DFT results

hybrid DFT (HSE06) predicts that a Nb2WMo4(100) slab (Fmm2, No. 42) (6.3 Å slab) (remark: doubtful: it includes the strain energy of another functional's geometry) has a specific surface energy of 3.58 J/m2.
HISS predicts that the (101) surface of Nb4GaSb2 (I4/mcm) (6.7 Å film) (remark: doubtful: it includes the strain energy of another functional's geometry) has a specific surface energy of 1.97 J/m2.
MACE-MPA-0 (machine-learned potential) predicts that a Hf6AuAs2(10-10) slab (P-62m, No. 189) (12.8 Å slab) has a specific surface energy of 1.37 J/m2.
r²SCAN+D3(BJ)-ATM gives the (100) surface of RbKSc2As2O (I4mm) (6.5 Å film) (remark: doubtful: it includes the strain energy of another functional's geometry) a specific surface energy of 1.08 J/m2.
hybrid DFT (HSE06) predicts that a CaHg2(11-20) slab (P6/mmm, No. 191) (4.9 Å slab) (remark: doubtful: it includes the strain energy of another functional's geometry) has a specific surface energy of 0.63 J/m2.
AM05 gives a Pd5Al2(001) slab (C2/c, No. 15) (3.6 Å slab) (remark: doubtful: it includes the strain energy of another functional's geometry) a specific surface energy of 1.86 J/m2.
vdW-DF3-opt2 predicts that the (311) surface of CaF2 (Fm-3m) (21.2 Å film) (remark: doubtful: it includes the strain energy of another functional's geometry) has a specific surface energy of 1.11 J/m2. When CaF2 (Fm-3m) is measured, the surface energy is 0.45 J/m² (298 K).
DFT-LDA predicts that a BaIr(11-20) slab (R-3m, No. 166) (4.4 Å slab) (remark: doubtful: it includes the strain energy of another functional's geometry) has a specific surface energy of 1.04 J/m2.
DFT (PBEsol) gives an ordered Ta0.5Nb1.5CN(11-20) slab (P-6m2, No. 187) (6.0 Å slab) a specific surface energy of 3.26 J/m2.
DFT (PBEsol) predicts that a ScMo2Al4(101) slab (I4/mmm, No. 139) (12.3 Å slab) has a specific surface energy of 1.95 J/m2.
WC predicts that a CoCu3(010) slab (C2/m, No. 12) (6.1 Å slab) (remark: doubtful: it includes the strain energy of another functional's geometry) has a specific surface energy of 2.50 J/m2.
vdW-DF3-opt2 gives a Hf3NiGe2(100) slab (Pnma, No. 62) (15.9 Å slab) (remark: doubtful: it includes the strain energy of another functional's geometry) a specific surface energy of 2.03 J/m2.
PET-OMat-S (machine-learned potential) predicts that a Ti2NbAl5(100) slab (I4/mmm, No. 139) (7.8 Å slab) has a specific surface energy of 1.58 J/m2.
DFT (PBEsol) gives the (11-20) surface of MgLaCu2Ga2 (P-3m1) (8.5 Å film) a specific surface energy of 1.25 J/m2.
hybrid DFT (HSE06) predicts that a Fe2CoPt2Ni(110) slab (P4mm, No. 99) (3.7 Å slab) (remark: doubtful: it includes the strain energy of another functional's geometry) has a specific surface energy of 1.88 J/m2.
MACE-MPA-0 (machine-learned potential) gives a CaRh2GaSi(100) slab (P4/nmm, No. 129) (8.2 Å slab) a specific surface energy of 1.17 J/m2.
BEEF-vdW predicts that a TiVO4(100) slab (Pmma, No. 51) (7.6 Å slab) (remark: doubtful: it includes the strain energy of another functional's geometry) has a specific surface energy of 0.52 J/m2.
hybrid DFT (HSE06) gives a Zr2Ge(10-10) slab (P-62m, No. 189) (19.2 Å slab) (remark: doubtful: it includes the strain energy of another functional's geometry) a specific surface energy of 2.04 J/m2.
HSE12s gives a TaMo7(10-10) slab (R-3m, No. 166) (3.9 Å slab) (remark: doubtful: it includes the strain energy of another functional's geometry) a specific surface energy of 3.33 J/m2.
hybrid DFT (HSE06) predicts that a NbW(001) slab (P4/nmm, No. 129) (6.5 Å slab) (remark: doubtful: it includes the strain energy of another functional's geometry) has a specific surface energy of 3.19 J/m2.
DFT (PBEsol) predicts that a Ba3MgGe2(010) slab (Ibam, No. 72) (15.3 Å slab) has a specific surface energy of 0.43 J/m2.
HSE03 predicts that a NiCuTe(001) slab (P4/nmm, No. 129) (17.3 Å slab) (remark: doubtful: it includes the strain energy of another functional's geometry) has a specific surface energy of 0.42 J/m2.
hybrid DFT (HSE06) gives the (100) surface of Sr2CuOsO6 (I4/m) (5.3 Å film) (remark: doubtful: it includes the strain energy of another functional's geometry) a specific surface energy of 0.69 J/m2.
DFT (r2SCAN) gives an Al2TeSe4(100) slab (I4/m, No. 87) (11.2 Å slab) a specific surface energy of 0.24 J/m2.
HISS predicts that the (101) surface of Tl2SeI4 (I4/mmm) (17.6 Å film) (remark: doubtful: it includes the strain energy of another functional's geometry) has a specific surface energy of 0.05 J/m2.
DFT (PBEsol) predicts that the (110) surface of Ag2Sn3Se8 (C2/m) (13.0 Å film) has a specific surface energy of 0.13 J/m2.
vdW-DF3-opt2 predicts that the (100) surface of Cd2SeTe (P4/nmm) (4.2 Å film) (remark: doubtful: it includes the strain energy of another functional's geometry) has a specific surface energy of 0.40 J/m2.
MS-PBEl predicts that a Rb3OI(11-20) slab (P6_3/mmc, No. 194) (15.4 Å slab) (remark: doubtful: it includes the strain energy of another functional's geometry) has a specific surface energy of 0.09 J/m2.
hybrid DFT (HSE06) predicts that an ordered InP0.5As0.5(100) slab (Pmn2_1, No. 31) (4.2 Å slab) has a specific surface energy of 0.49 J/m2.
WC gives a SrRuFeO6(11-20) slab (P312, No. 149) (10.1 Å slab) (remark: doubtful: it includes the strain energy of another functional's geometry) a specific surface energy of 0.69 J/m2.
r²SCAN+rVV10 predicts that a La2Pt3NiIn2(11-20) slab (P3m1, No. 156) (11.4 Å slab) (remark: doubtful: it includes the strain energy of another functional's geometry) has a specific surface energy of 1.32 J/m2.
OFR2 gives a ScIrCoIn(110) slab (F-43m, No. 216) (8.9 Å slab) (remark: doubtful: it includes the strain energy of another functional's geometry) a specific surface energy of 1.71 J/m2.